Simulation summary

## Sr2PbTi3O9 (space group P4/mmm), +1% biaxial strain in the (001) plane, other dimensions held
DFT (r2SCAN) results
conduction-band effective mass: 0.67 m₀

## Sr2PtSO6 (space group I4/m, tetragonal)
DFT (PBE) results
conduction-band effective mass: 1.21 m₀

## CsNbWO6 (space group Imma, orthorhombic)
DFT (r2SCAN) results
conduction-band effective mass: 0.78 m₀

## HgZnS2 (space group P3m1)
DFT (PBEsol) results
remark: doubtful: the gap is so narrow that the bands may be inverted
conduction-band effective mass: 0.05 m₀